DFT results

crystal	space group	theory	remark	CBM effective mass [mₑ]
Tl2HfCl4Br2	C2/m	PBEsol	doubtful: two programs disagree under PBEsol	1.58